r²SCAN+rVV10 predicts that the band of the antisymmetric Si-O stretch of O bonded to two Si (one mode per cell) at the reacting site before the step O-H* + O-SiMe2(NMe2)* → (O)2SiMe2* + HNMe2 (earlier: SiMe2(NMe2)2 binds at O-H and loses NMe2 as HNMe2) on a-SiO2 surface at a coverage of 4.1 OH/nm² (computational cell 1.5 nm² in area) (remark: such values missed their lab check in r2SCAN+rVV10; one small patch, and a learned potential made the glass) has a vibrational frequency in the harmonic approximation of 1061 cm^-1. rev-vdW-DF2 predicts that the band of the O-H stretch of hydrogen-bonded OH bonded to two Hf (2 modes per cell) at the reacting site before the step O-H* + ZrCl4 → O-ZrCl3* + HCl on hydroxylated monoclinic HfO2(-111), with 2.3 terminal OH and 2.3 bridging OH per nm² (1.3 nm² cell) (remark: such values missed their lab check in r2SCAN+rVV10) has a harmonic vibrational frequency (intensity-weighted average) of 2947 cm^-1. DFT-PBEsol predicts that the band of the Ge-Si stretch of SiH3 bonded to Ge (one mode per cell) at the reacting site after the step SiH4(g) → SiH3* + H* (at neighbouring atoms of two dimers in one row (bare Si and bare Ge)) on bare Si(001)-2×1 (computational cell 2.4 nm² in area) (remark: the product may have lower forms) has a vibrational frequency in the harmonic approximation of 342 cm^-1. DFT-PBEsol predicts that the band of the Al-O stretch of OH bonded to Al and In (one mode per cell) at the reacting site before the step O-AlCl2* + H2O → O-AlCl(OH)* + HCl (earlier: AlCl3 monomer binds at O-H and loses Cl as HCl) on a-InGaZnO4 surface at a coverage of 6.9 OH/nm² (computational cell 1.2 nm² in area) (remark: such values missed their lab check in r2SCAN+rVV10; one small patch, and a learned potential made the glass) has a vibrational frequency in the harmonic approximation of 686 cm^-1. rev-vdW-DF2 predicts that the band of the bend of CH bonded to two C and Ru (mixed with the skeletal bend at Ru bonded to 10 C; skeletal bend at CH bonded to two C and two Ru; the 6th highest in wavenumber of 6 such; one mode per cell) at the reacting site after the step RuCp2 → C10H9Ru* + H* (RuCp2 dissociates at a C-H bond of a ring) on bare Ru(0001) (1.0 nm² cell) (remark: such values missed their lab check in r2SCAN+rVV10; the product may have lower forms) has a vibrational frequency in the harmonic approximation of 777 cm^-1. HSE06 at r²SCAN's lattice gives substitutional Fe on the Ga site next to substitutional Si on the Ga site in α-GaN (charge 0, C1 symmetry, local vibrational mode: the highest of 8, mainly a stretch of N-Si) a vibrational frequency in the harmonic approximation of 843 cm^-1. r²SCAN+rVV10 gives the band of the rock of CH3 bonded to N (mixed with the N-C stretch of CH2 bonded to C and N; rock of CH3 bonded to C; the higher in wavenumber of 2 such; one mode per cell) at the reacting site after the step N-Hf(NH2)(NEtMe)2* + NH3 → N-Hf(NH2)2(NEtMe)* + HNEtMe (earlier: Hf(NEtMe)4 binds at N-H and loses NEtMe as HNEtMe, then NH3 replaces the grafted group's NEtMe with NH2, releasing HNEtMe) on β-Si3N4(0001) covered with NH2 (6.0 nm⁻²) and NH (6.0 nm⁻²) (computational cell 1.5 nm² in area) (remark: such values missed their lab check in r2SCAN+rVV10; the product may have lower forms) a vibrational frequency in the harmonic approximation of 1238 cm^-1 and a ν̃_harm with H replaced by ²H of 1167 cm^-1.